Simulation summary

According to r2SCAN+rVV10 with HSE06 band edges, Fm-3m SrSe(100) on F-43m AlSb(100) has a valence band offset (SrSe relative to AlSb) of -1.79 eV and a conduction band offset (SrSe relative to AlSb) of -0.402 eV. At the r²SCAN level, rhombohedral Zr4YN2 [R-3m] shows a bulk modulus B of 129 GPa. According to r2SCAN+rVV10, KF(100) [Fm-3m]/AlGa3N4(010) [Cm] [wurtzite (11-20)] has an ideal work of separation of 1.05 J/m^2, a minimum interfacial distance of 1.82 Å and an interface dipole (ID) of -3.44 eV. According to r2SCAN+rVV10, InSb(100) [F-43m]/BaHI(001) [P4/nmm] has an ideal work of separation of 0.434 J/m^2, a minimum interfacial distance of 3.29 Å and an interface dipole (ID) of 0.325 eV.